Computed values

r2SCAN-D4//ωB97X-D3(BJ) gives the gas-phase dissociative electron attachment e⁻ + SnF(dmamp) → SnF⁻ + dmamp (dmamp: 1-dimethylamino-2-methyl-2-propoxo) (remark: not checked against measurements) a thermodynamic threshold energy at 0 K of 2.80 eV.

PBE0-D3(BJ)//ωB97X-D3(BJ) predicts that the gas-phase dissociative ionization e⁻ + GeH3(NHtBu) → GeH3 + NHtBu⁺ (rearranged) + 2 e⁻ (remark: not checked against measurements) has a thermodynamic threshold energy at 0 K of 8.11 eV.